{"compound": "NdOCl", "space_group": "P4/nmm", "system": "Cl on O's site", "method": "r2SCAN with HSE06 band edges", "remark": "further charges may be stable; 4f levels left out", "(+1/0) CTL above the VBM [eV]": 5.47, "(+1/0) CTL below the CBM [eV]": 0.60}
{"compound": "cubic boron nitride", "space_group": "F-43m", "system": "interstitial Br (Br_i) diffusion, zinc-blende, q=-1", "method": "hybrid DFT (HSE06)", "migration barrier for 3D diffusion [eV]": 4.22}
{"compound": "tetragonal germanium dioxide", "system": "Si on the Ge site next to Al on the Ge site", "method": "PBE0", "E_bind for (Al_Ge–Si_Ge)× formed from Al_Ge× + Si_Ge× (energy cost of separating the pair) [eV]": 0.17, "E_bind for (Al_Ge–Si_Ge)′ formed from Al_Ge′ + Si_Ge× (energy cost of separating the pair) [eV]": 0.00}
{"compound": "sodalite-type Mg4P6N12S", "system": "S monovacancy", "method": "r2SCAN with HSE06 band edges", "remark": "further charges may be stable", "ZPL energy for electron capture by the +1 charge state [eV]": 3.67, "structural relaxation energy after a defect of charge +1 captures an electron [eV]": 0.98, "mean phonon energy of the q → q − 1 electron-capture transition with q = +1 [meV]": 44, "lower bound on the Huang–Rhys factor S for electron capture in charge state +1": 22.1, "classical barrier for nonradiative electron capture in the +1 charge state [eV]": 1.84, "emission peak energy for radiative electron capture in charge state +1 [eV]": 2.69}
{"compound": "alpha-aluminum fluoride", "system": "interstitial Fe", "method": "r2SCAN with HSE06 band edges", "zero-phonon line for hole capture in charge state +1 [eV]": 5.97, "reorganization energy for hole capture by the q = +1 defect [eV]": 1.44, "mean energy of the phonons coupled to hole capture by a centre of charge +1 [meV]": 67, "S (Huang–Rhys, lower bound) for h⁺ capture at q = +1": 21.5, "classical NMP hole-capture barrier (initial charge state +1) [eV]": 3.55, "PL band maximum ħω_max for radiative capture of a VBM hole in charge state +1 [eV]": 4.52}
{"compound": "trigonal BiSnSbO6", "space_group": "P-31c", "system": "Nb on the Sn site", "method": "r2SCAN with HSE06 band edges", "PL FWHM (300 K, hole capture, initial charge 0) [eV]": 0.60}
{"compound": "monoclinic BaSi7N10", "space_group": "Pc", "system": "Ba monovacancy, optimal growth conditions for forming the defect", "method": "r2SCAN with HSE06 band edges", "remark": "further charges may be stable", "formation energy in the -1 charge state with the Fermi level at the valence band maximum [eV]": 6.48, "formation energy in the -2 charge state with the Fermi level at the valence band maximum [eV]": 8.08}
{"compound": "4H-silicon carbide", "system": "Ti on the Si site next to Mg on the Si site", "method": "hybrid DFT (HSE06)", "E_bind for Fermi energy at the valence band edge (energy cost of separating the pair) [eV]": -0.05, "E_bind for Fermi energy at mid-gap (energy cost of separating the pair) [eV]": 0.21, "E_bind for Fermi energy at the conduction band edge (energy cost of separating the pair) [eV]": 0.09, "E_bind for neutral defects (energy cost of separating the pair) [eV]": 0.10}
{"compound": "Sr6Al7O16F", "space_group": "I-42d", "system": "interstitial H", "method": "hybrid DFT (HSE06)", "(+1/-1) CTL above the VBM [eV]": 3.79, "(+1/-1) CTL below the CBM [eV]": 1.48}
{"compound": "tetragonal Pr5GeSi2(1 1 0) surface", "space_group": "I4/mcm", "system": "top layer 2 Pr, then Pr2Ge2", "method": "DFT (r2SCAN)", "E_vac − E_F [eV]": 2.84}
{"compound": "monoclinic CuGaTeS", "space_group": "Cc", "system": "Cu monovacancy", "method": "r2SCAN with HSE06 band edges", "(0/-1) CTL above the VBM [eV]": 0.04, "(0/-1) CTL below the CBM [eV]": 1.59}
{"compound": "Bi2O2(TeO3)", "space_group": "Aem2", "system": "interstitial H", "method": "r2SCAN+rVV10 with HSE06 band edges", "(+1/-1) CTL above the VBM [eV]": 2.90, "(+1/-1) CTL below the CBM [eV]": 0.24}